{"formula": "otherwise H-covered Si(110)", "case": "band of the Si-H stretch of SiH2 bonded to Cl and Si (2 modes per cell) at the reacting site before the step SiH2Cl* → SiH* + HCl(g) (at two bonded surface atoms (Si-SiH2Cl and Si-H)), 1.3 nm² cell", "xc": "GGA-PBEsol", "mean length of the stretching bonds [Å]": 1.497}
{"formula": "hydroxylated α-cristobalite SiO2(101) (single silanols, 4.9 OH/nm²)", "case": "band of the O-H stretch of OH bonded to Hf and Si (one mode per cell) at the reacting site before the step Hf-O-H* + ZrCl4 → Hf-O-ZrCl3* + HCl (earlier: HfCl4 binds at O-H and loses Cl as HCl, then H2O replaces the grafted group's Cl with OH, releasing HCl (three times)), cell area 1.6 nm²", "xc": "GGA-PBEsol", "mean length of the stretching bonds [Å]": 0.982}